Simulation summary

bare TiN(100) versus amorphous SiO$_2$ with 4.1 OH per nm², initial uptake of methoxo(methyl)bis(methylcyclopentadienyl)hafnium with no inhibitor, under 10 Pa of precursor by transition-state theory on r2SCAN+rVV10 (no better than guessing on published processes) (remark: this method missed its lab check on sticking probabilities; first steps on ideal surfaces, not a film's selectivity; one patch of a glass that a learned potential made; the limits are for a further step that takes 1 s or no time; the reference surface relaxed to a lower form; the slab has a lower form; this approach missed its lab check on selectivity; uptake on TiN(100) may be too high) -> lower limit of lg(r_TiN(100)/r_SiO$_2$) at 150 °C -1.7, lower limit of lg(r_TiN(100)/r_SiO$_2$) at 250 °C -4.6, lower limit of lg(r_TiN(100)/r_SiO$_2$) at 350 °C -6.1, upper limit of lg(R_TiN(100)/R_SiO$_2$) at T = 150 °C -0.1, upper limit of lg(R_TiN(100)/R_SiO$_2$) at T = 250 °C -0.5, upper limit of lg(R_TiN(100)/R_SiO$_2$) at T = 350 °C -0.5